First-principles data

Within LDA, TaMoCo2 (No. 65) is found to have an atomic volume of 12.7 Å3/atom.
Within PBE, HfSiO4 (No. 216) (-0.8% isotropic strain within the (001) plane) is found to have a min. optical phonon freq. at Γ (imag. as negative) of 28.17 1/cm, an average electronic part of the relative permittivity of 2.233, an orientationally averaged refractive index in the long-wavelength limit of 1.494 and a birefringence n∥ − n⊥ relative to the optic axis of 0.010. When unstrained HfSiO4 (phase not stated) is measured, the electronic permittivity is 3.8.